First-principles data

crystal; space group; functional; remark; ΔH_mix relative to Ta2WMo (P4/mmm) and Nb2WMo (P4/mmm) [meV/atom]
TaNb3W2Mo2; I4mm; WC; doubtful: it includes the strain energy of another functional's geometry; -0.743